When MgIn2Se2Te2 in C2 is calculated with PBEsol, the hole effective mass (harmonic mean over directions) is 0.219 m0, the G_VRH is 13.78 GPa, the aggregate Young's modulus Y (VRH) is 35.35 GPa, the Poisson's ratio (Hill) is 0.282 and the longitudinal sound velocity v_l (polycrystalline) is 2.998 km/s.

We ran r2SCAN on Cd3Zn5Se4Te4 in R3m and found that its hole effective mass (harmonic mean over directions) is 0.308 m0.

We ran WC on the scandium copper silver oxide Sc2CuAgO4 in C2/m and found that its hole effective mass (harmonic mean over directions) is 1.399 m0.

When the sodium silver iodide NaAgI6 in P-1 (-0.75% equibiaxial strain in (001)) is calculated with AM05 (remark: doubtful: it relaxed to a cell whose proportions differ from the given one's by over 8%), the hole effective mass (harmonic mean over directions) is 0.229 m0, the energy relative to the unstrained structure is 0.210 meV per atom and the average of the two in-plane principal stresses (tension taken as positive) is -0.113 GPa.

We ran GLLB-SC on the calcium bismuth niobium oxide Ca2BiNbO6 in C2/m (-3% strain along the [010] axis, no transverse cell relaxation) and found that its hole effective mass (harmonic mean over directions) is 0.607 m0.

We ran SCAN+rVV10 on the barium strontium lutetium oxide BaSr2Lu2O6 in I4/mmm and found that its hole effective mass (harmonic mean over directions) is 1.645 m0.

When ecandrewsite (zinc metatitanate) (uniaxial strain ε = +0.5% along [0001]) is calculated with PBEsol, the hole effective mass (harmonic mean over directions) is 1.397 m0, the energy relative to the unstrained structure is 0.120 meV per atom and the uniaxial stress σ (positive in tension) is 1.034 GPa.

We ran TASK on ZnTe in P6422 (at 6 GPa) and found that its hole effective mass (harmonic mean over directions) is 0.339 m0. Measurements on ZnTe (F-43m) at ambient pressure find a hole mass of 0.65 m_e (298 K).